At the PET-MAD-S 1.6 (machine-learned potential) level, Ta4TiNb4 [Fmmm] shows a bulk modulus of 120 GPa.
According to DFT (LDA), a (110)-oriented surface of Co3Zn [P4/mmm] (8.9 Å film) has a work function of 4.95 eV.
At the AM05 level, Co3RhAs4P4 [P1] (remark: doubtful: it includes the strain energy of another functional's geometry) shows an energy of mixing from RhAsP and CoAsP in the P21/c structure of 17.42 meV/atom.
According to WC, neutral Ge on the Sr site in SrGeN2 [I-42d] (32-atom cell, from the pure elements) (remark: doubtful: it includes the strain energy of another functional's geometry) has a formation energy of 4.09 eV.
According to WC, Sn substituting for Si in Hf2Si [I4/mcm] (1 in 8) has a density of states within about 0.4 eV of the Fermi level of 0.428 states/eV per atom.
At the hybrid DFT (HSE06) level, a (111)-oriented surface of AuCu3-type YTl3 [Pm-3m] (5.4 Å film) shows a work function of 3.50 eV.
According to PBEsol+DMFT, a (0001)-oriented surface of CrIr3 [P6_3/mmc] (8.5 Å film) has a largest lasting moment of a d shell in the paramagnet of 1.874 μB, a largest instantaneous moment of a d shell of 2.801 μB and a mass enhancement of the quasiparticles of 1.837.
At the DFT (r2SCAN) level, a neutral Pd vacancy in YPd3Se4 [Pm-3n] (32-atom cell, from the pure elements) shows a formation energy of 0.39 eV.
According to DFT (r2SCAN), a (100)-oriented surface of MnCoNi2 [I4/mmm] (6.9 Å film) has a magnetic moment of 1.71 μB per atom.
According to HISS, a (10-10)-oriented surface of SrSiV2O8 [P-3] (4.6 Å film) (remark: doubtful: it includes the strain energy of another functional's geometry) has a surface energy of 0.89 J/m².
At the HISS level, the (010) surface of Ti2NbMo3 [Amm2] (6.5 Å film) shows a density of states within about 0.2 eV of the Fermi level of 0.771 states/eV per atom.
According to HISS, a (101)-oriented surface of Cr2CoB2 [P4/mbm] (5.2 Å film) has a magnetic moment of 1.40 μB per atom.